PBE gives orthorhombic MoGeSi (Cmcm) (+2% biaxial strain in the (010) plane) a largest Mo–ligand distance in the first coordination shell of 2.729 angstrom and a (010) out-of-plane strain of -0.758 %.